Calculated properties

HSE06 gives Tl3Zn2F7 (I4/mmm) a calculated energy band gap of 4.82 eV.
HSE06 predicts that CsCuWSe4 (Pma2) has a calculated energy band gap of 1.78 eV.